{"formula": "α-quartz SiO2(0001) surface at a geminal hydroxyl coverage of 9.7 nm⁻²", "case": "adsorbed atomic O, adsorbate coverage of 0.70 per nm²", "xc": "r²SCAN on r²SCAN+rVV10 geometries", "remark": "at best metastable, as a reacted form is lower; a bond of the surface opens", "vacuum level (VL) shift due to the adsorbate, referenced to the adsorbate-free surface [eV]": 0.12}
{"formula": "bare Cu(100) surface", "case": "Mo atom (in ClMoO2; bonded to 2 O and Cl, and to Cu of the surface) of reacted MoO2Cl2 (split into ClMoO2 (on Cu) and Cl (on Cu)), adsorbate coverage of 0.99 per nm²", "xc": "PBEsol ΔSCF on r²SCAN+rVV10 geometries", "remark": "its lab check passed, but had no case like this; its calibration, in a metal, may not carry over; other products may be lower; less sure for a transition metal in a compound", "molybdenum 3d5/2 electron binding energy below the Fermi level after calibration against a single experimental peak [eV]": 229.20}
{"formula": "the coincidence interface of Ir(111) with Al-terminated α-Al2O3(0001)", "case": "matched at 3:1 surface cells, rotated by 30°, Al2O3 strained by -1.1% and -1.1%", "xc": "r²SCAN+rVV10", "remark": "not checked against measurements; an idealized interface", "work of separation between the interfacial Ir layer and the rest of the Ir [J m-2]": 5.87}
{"formula": "gaseous BCl2(NEtMe)", "case": "name: dichloro(ethylmethylamino)borane", "xc": "PBE0-D3(BJ)//ωB97X-D3(BJ)", "IE_v [eV]": 9.25}
{"formula": "non-crystalline In–Ga–Zn oxide with [In]:[Ga]:[Zn] = 1:1:2", "case": "O atom (neighbours Ga at 1.84 Å (which has 4 O), Ga at 1.85 Å (3 O), In at 2.13 Å (6 O); 2.73 Å from the defect) at an O vacancy holding one H (charge +1; as H on metal; the missing O was bonded to 2 Ga and 1 Zn; nearest metals Ga at 1.8 Å, Ga at 2.1 Å, Ga at 3.2 Å, Zn at 3.4 Å and Zn at 3.4 Å)", "xc": "HSE06 ΔSCF on r²SCAN geometries", "remark": "not checked against measurements; a learned potential made the glass; includes a lasting rearrangement of the glass; without the cell's charged background, about 0.2 eV higher per unit of positive charge", "oxygen 1s core-level binding energy minus its mean value in the film without defects [eV]": 0.46}
{"formula": "hexafluoroacetylacetone (enol) adsorbed on a free monolayer of MoS2", "case": "associative (non-dissociative) adsorption at 0.72 nm⁻²", "xc": "r²SCAN+rVV10", "remark": "not checked against measurements", "adsorption energy E_ads (negative = exothermic) [eV]": -0.58}
{"formula": "gaseous AlMe3(PH3)", "case": "name: trimethyl(phosphine)aluminium", "xc": "CCSD(T)//ωB97X-D3(BJ)", "remark": "not checked against measurements", "IE_v [eV]": 9.28, "adiabatic ionisation potential (AIP) [eV]": 8.23}
{"formula": "Al(CH3)2* + RuCl2(CO)3* → Al(CH3)2Cl* + RuCl(CO)3* on Ru(0001)", "xc": "rev-vdW-DF2", "remark": "this method puts whole depositions too far uphill", "reaction energy at infinite separation of the adsorbed species [eV]": -0.41}
{"formula": "polar Pca2_1 Hf0.5Zr0.5O2(001) slab between the (110) faces of two tungsten electrodes shorted together", "case": "abrupt single-domain model, ordered alloy of 8 cation layers, bcc W coherently strained to the film, cubic fluorite as the polarization reference, 1/2 ML of N added at the top interface (1 ML = one per outermost cation)", "xc": "TASK on r²SCAN+rVV10 geometries", "remark": "not checked against measurements; such voltages were far off in lab checks, mostly with the wrong sign", "internal bias voltage at zero displacement field (top minus bottom electron barrier height) [V]": 0.08}
{"formula": "aqueous cleavage of the Si-Si bond of SiH(OH)-SiH2 in the ring SiH(OH)(SiH2)4 (a cluster model of amorphous silicon) by water", "case": "direct reaction in pure water with 3 more waters included explicitly, no intermediate adduct", "xc": "ωB97M-V/C-PCM//B3LYP-D4", "remark": "this method missed its lab check", "Gibbs energy of activation at 25 °C taken as the largest increase from the reactants or any preceding minimum [kJ/mol]": 94.9, "log₁₀(k_TST/s⁻¹) per bond (pure H₂O, 25 °C)": -3.8}
{"formula": "interstitial of Se within the atomic layer of unsupported monolayer 2H-MoSSe (Janus)", "xc": "hybrid DFT (HSE06)", "q at EF = E_VBM + Eg/2 [e]": 0.00, "upper end of the range of stable charges [e]": 1, "q_min (stable charge states) [e]": -1}
{"formula": "4H-SiC", "sg": "P63mc", "case": "interstitial Ag, net spin 0 μB at charge +1 and 1 μB at charge 0", "xc": "hybrid DFT (HSE06)", "remark": "one charge is never the lowest (negative U); one vibration describes it poorly; such values missed their lab check", "Huang–Rhys factor in charge state +1, starting from the geometry of charge state 0": 30, "effective phonon energy at charge +1, +1/0 configuration coordinate [meV]": 27, "effective phonon energy at charge 0, +1/0 configuration coordinate [meV]": 21, "spectral width of the emission at T = 0 K (h⁺ capture, initial q = 0) [eV]": 0.29}
{"formula": "ZnO", "case": "Ag_{i}, in the lowest-energy configuration along its migration path", "xc": "hybrid DFT (HSE06)", "remark": "a rival form or path lies close; not checked against measurements", "defect relaxation volume in charge state +1 at EF = E_VBM [Å^3]": 19.1, "relaxation volume at charge +1, Fermi level at the bottom of the conduction band [Å^3]": 21.7}
{"formula": "reaction Ni(dmap)2* → Ni(CH3N(CH3)CH2C(CH3)O)(dmap)* + H* on Ni/Si-terminated NiSi(111)", "case": "dmap: 1-dimethylamino-2-propoxide", "xc": "harmonic transition-state theory on r²SCAN+rVV10//rev-vdW-DF2", "remark": "the same calculation in rev-vdW-DF2 missed its lab check on barriers", "log10 of the forward rate constant in s⁻¹ at 200 °C": 4.6, "log10 of the forward rate constant in s⁻¹ at 300 °C": 6.3, "log10 of the forward rate constant in s⁻¹ at 400 °C": 7.4, "300 °C reverse rate constant per site at unit coverages, log10(k/s⁻¹)": -8.6, "log10 of the reaction probability per gas-surface collision at 300 °C": 0.0}
{"formula": "pristine W(110)", "case": "bis(tert-butylimido)bis(dimethylamido)molybdenum adsorbed on a full inhibitor layer of pyridine (bound by pyridine → C5H4N* + ½ H2; 4.7 per nm²), less one molecule per cell,, surface cell area 1.48 nm², p = 10 Pa", "xc": "transition-state theory on optB88-vdW//r²SCAN+rVV10", "remark": "not checked against measurements; with estimated vibrations", "log₁₀ of the equilibrium fractional surface coverage of the undissociated molecule at 250 °C, reactions excluded": -4.7}
{"formula": "reaction Al(CH3CH(CH2)CH3)2* + TiCpCl3* → Al(CH3CH(CH2)CH3)2Cl* + TiCpCl2* on Al-terminated Al3Ti(110)", "xc": "r²SCAN+rVV10//rev-vdW-DF2", "remark": "the same calculation in rev-vdW-DF2 missed its lab check; may include the slab's own magnetism; the program warned about an electronic state; a lower minimum lies just before the saddle; the top lies below the separated reactants or products", "E_act vs. separately adsorbed reactants [eV]": -0.01}